Computed values

Formula	Space group	Case	Theory	Migration barrier for interstitial Ag along the easiest path, by a learned potential [eV]
SnMg<sub>2</sub>Se<sub>4</sub>	No. 10	ion: Ag, by: interstitial, directions: 1	a learned potential (on structures that it relaxed and DFT didn't)	0.62